DFT results

r²SCAN+rVV10 gives Zn adatom on a free-standing 1T-HfS₂ monolayer containing a single top-layer S vacancy (saddle-point geometry for through-sheet diffusion) a sheet distortion energy (E_dist) of 0.92 eV.
r²SCAN+rVV10 gives one Cr atom on free-standing pristine monolayer 1T-TiS2 (at the transition state for passing through) a sheet distortion energy (E_dist) of 3.29 eV.
r²SCAN+rVV10 gives a single Hf adatom on suspended graphene containing a H-passivated divacancy, one H on each of its 4 edge atoms (saddle-point geometry for through-sheet diffusion) a sheet distortion energy (E_dist) of 3.41 eV.
r²SCAN+rVV10 predicts that one Li atom on free-standing monolayer 1T-HfSe2 with one Se vacancy in the upper face (at the transition state for passing through) has a sheet distortion energy (E_dist) of 0.55 eV.